First-principles data

Crystal, Space group, Case, Method, Remark, Result, experiment
γ-nickel, -, -, PBE, doubtful, net magnetization 0.6 μB/atom, "saturation moment per atom = 0.615 μB (fcc, ground state)"
Ta2W2O11, #166, -, LDA, doubtful: it includes the strain energy of another functional's geometry, enthalpy of formation -2.7 eV/atom, -
NaSbO2, C2/c, "(001) surface, 8.7 Å film", MACE-MPA-0 (machine-learned potential), -, surface energy per unit area 0.4 J/m2, -
BiSb3Se3Te3, Cm, "neutral Sb vacancy (site 2 of 3), 30-atom cell, from the pure elements", rev-vdW-DF2, -, defect formation energy 2.2 eV, -
ordered Mg0.2Zn0.8Te, #160, "(11-20)-oriented surface, 8.7-Å-thick slab", r²SCAN, -, surface energy per unit area 0.3 J/m2, -
PtHgSn, #216, "substitutional Zn impurity at the Pt site, 1 out of 8", PBE, doubtful: it includes the strain energy of another functional's geometry, substitutional energy 0.6 eV, -
Ba2SrSn3O9, #164, "substitutional N impurity at the O site (4-fold site), 1 out of 18", LDA, -, substitutional energy 5.2 eV, -
ordered Hf0.5Ti0.5O2, #13, "(001)-oriented surface, 7.7-Å-thick slab", SevenNet-0 (machine-learned potential), -, surface energy per unit area 1.1 J/m2, -